{"compound": "Ge5C", "space_group": "No. 156", "system": "neutral C vacancy (VC), 24-atom cell, Ge-rich", "method": "PET-MAD-S 1.6 (machine-learned potential)", "formation energy [eV]": 1.14}
{"compound": "InAlO3", "space_group": "No. 12", "system": "neutral In-on-Al antisite (InAl), 30-atom cell, from the pure elements", "method": "PBEsol", "formation energy [eV]": 4.24}